Computed values

Zr<sub>0.85</sub>Hf<sub>0.15</sub>O<sub>1.15</sub>N<sub>0.57</sub> glass by r2SCAN+rVV10 (remark: a learned potential made the glass) => density 6.199 g/cm³, Young's modulus 150 GPa, mean coordination of the cations 6.16, mean bond length 2.154 Å, formation energy -2.96 eV/atom
HfO<sub>2</sub>-SiO<sub>2</sub>-Ta<sub>2</sub>O<sub>5</sub> glass (molar ratio 57.6:37.7:4.7) by r2SCAN+rVV10 (remark: a learned potential made the glass) => density 6.360 g/cm³, Young's modulus 91.3 GPa, mean coordination of the cations 5.25, mean bond length 1.949 Å, formation energy -3.34 eV/atom
In<sub>2</sub>O<sub>3</sub>-SnO<sub>2</sub> glass (46.2 mol% SnO<sub>2</sub>, balance In<sub>2</sub>O<sub>3</sub>) by r2SCAN+rVV10 (remark: a learned potential made the glass) => density 6.719 g/cm³, Young's modulus 110 GPa, mean coordination of the cations 5.69, mean bond length 2.130 Å, formation energy -1.77 eV/atom
SiO<sub>2</sub>-Y<sub>2</sub>O<sub>3</sub> glass (molar ratio 75:25) by r2SCAN+rVV10 (remark: a learned potential made the glass) => density 3.589 g/cm³, Young's modulus 80.9 GPa, mean coordination of the cations 4.97, mean bond length 1.985 Å, formation energy -3.33 eV/atom